Formula; Case; Theory; Remark; gas-phase mole fraction at the 1 Torr saturation temperature
gaseous GaC8ClH19N in the saturated vapor over solid Ga2(NEt2)2(tBu)2Cl2; molecular crystal, SG P1̄, 1 f.u./primitive cell; rev-vdW-DF2; "this method missed its lab check on differences between like compounds; melting and decomposition are ignored; this method overstates metal-organics' vapor pressures, on average over tenfold; a very soft mode may overstate the entropy and pressure; this functional's sublimation energies depend on the pseudopotentials"; 0.020
gaseous Ga2(tBu)4(CH5N2)2 in the saturated vapor over solid Ga2(tBu)4(CH5N2)2 (CH5N2 has SMILES C[N-]N); hypothetical molecular crystal built by substitution in the Al analogue's structure, P21/c, 2 f.u. in the primitive cell, crystallographic disorder replaced by an ordered arrangement; r2SCAN-D4//rev-vdW-DF2; "the same calculation in rev-vdW-DF2 missed its lab check on differences between like compounds; melting and decomposition are ignored; this method overstates metal-organics' vapor pressures, on average over tenfold"; 1
gaseous AlC6H16N in the saturated vapor over solid Al2(NiPr2)2H4; molecular crystal in the C2/c structure, primitive cell of 2 formula units; r2SCAN+rVV10//rev-vdW-DF2; "the same calculation in rev-vdW-DF2 missed its lab check on differences between like compounds; melting and decomposition are ignored"; 0.00011
gaseous BiBr3 in the saturated vapor over solid BiBr3; layered solid with C2/m symmetry and 2 formula units per primitive unit cell; rev-vdW-DF2; "this method missed its lab check on differences between like compounds; melting and decomposition are ignored; this functional's sublimation energies depend on the pseudopotentials"; 1
gaseous Zr2(C6H15NSi)2(NMe2)4 in the saturated vapor over solid Zr2(C6H15NSi)2(NMe2)4 (C6H15NSi has SMILES CC[Si]([N-2])(CC)CC); molecular crystal, SG P21/c, 2 f.u./primitive cell, hypothetical packing modeled on the Ti analog; rev-vdW-DF2; "this method missed its lab check on differences between like compounds; melting and decomposition are ignored; this method overstates metal-organics' vapor pressures, on average over tenfold; this functional's sublimation energies depend on the pseudopotentials"; 1
gaseous AlC4H13N2 in the saturated vapor over solid Al2(C2H7N2)2(Me)4 (C2H7N2 has SMILES CN(C)[NH-]); hypothetical molecular solid isotypic with the gallium analogue, P1̄, Z(primitive) = 1; r2SCAN-D4//rev-vdW-DF2; "the same calculation in rev-vdW-DF2 missed its lab check on differences between like compounds; melting and decomposition are ignored; this method overstates metal-organics' vapor pressures, on average over tenfold; a very soft mode may overstate the entropy and pressure"; 4.7e-11